With GGA-PBEsol, we obtain for the (001) surface of CoCr2Se4 (space group C2/m) (10.9 Å film) (remark: doubtful: the cells may differ in a second way, such as a distortion that only some of them made, so their differences needn't come from the stated change) a near-EF spin polarization of 9.63 % and a largest local spin magnetic moment μ_spin of 2.203 μB.